{"formula": "MgSc3SnZr3", "sg": "#6", "xc": "r2SCAN", "bulk modulus [GPa]": 76}